Task: estimate the DFT-r2SCAN result for Ru3Sn5Y2 (Ibam).
Answer: permittivity at 633 nm (ε1) 11 and permittivity at 633 nm (ε2) 19

Q: What does r²SCAN+rVV10 give for In2Te3 (C2/m)?
A: The permittivity at 633 nm (ε1) is 16 and the permittivity at 633 nm (ε2) is 8.7.

Q: What does DFT-r2SCAN give for Y2NiGa8 (P4/mmm)?
A: The permittivity at 633 nm (ε1) is -5.9 and the permittivity at 633 nm (ε2) is 30.

Q: What does r²SCAN+rVV10 give for Ag2As2Se5 (C2/m)?
A: The permittivity at 633 nm (ε1) is 3.8 and the permittivity at 633 nm (ε2) is 7.4.

Task: estimate the DFT-r2SCAN result for CoNiZn2 (I4/mmm).
Answer: permittivity at 633 nm (ε1) -8.2 and permittivity at 633 nm (ε2) 19

Q: What does DFT-r2SCAN give for HfNb2Mo8 (C2/m)?
A: The permittivity at 633 nm (ε1) is -1.9 and the permittivity at 633 nm (ε2) is 28.

Q: What does DFT-r2SCAN give for AgAu3Ba2Sn4 (P-4m2)?
A: The permittivity at 633 nm (ε1) is -2.9 and the permittivity at 633 nm (ε2) is 11.

Q: What does r²SCAN+rVV10 give for RhSb2Sr (Cmcm)?
A: The permittivity at 633 nm (ε1) is -0.66 and the permittivity at 633 nm (ε2) is 15.